r²SCAN+rVV10 gives a (1 1 0)-oriented Zn3Tl2O4 surface (space group C2/c, no. 15) a surface energy γ of 0.52 J m⁻².
r²SCAN+rVV10 predicts that NiPdO4 (space group P2/m) has a magnetic moment per atom of 0.00 μB per atom.
r²SCAN+rVV10 predicts that a (1 1 2)-oriented IrThGe3 surface (space group I4mm, no. 107) has a surface energy γ of 1.22 J m⁻².
r²SCAN+rVV10 predicts that Ba3O4I2 (space group C2/c, no. 15) has a magnetic moment per atom of 0.00 μB per atom.
r²SCAN+rVV10 gives TiHf2HgS6 (space group R-3, no. 148) a magnetic moment per atom of 0.00 μB per atom.
r2SCAN meta-GGA gives Li11Rh7Pd4Ga22 (space group C2/m) a theoretical energy band gap of 0.00 eV.
r2SCAN meta-GGA predicts that CdZnSeS (space group R3m) has a high-frequency dielectric constant ε∞ (r2SCAN) of 5.96.
r2SCAN meta-GGA gives Cu3NaGe2O6 (space group C2/m, no. 12) a formation energy of -1.35 eV atom⁻¹.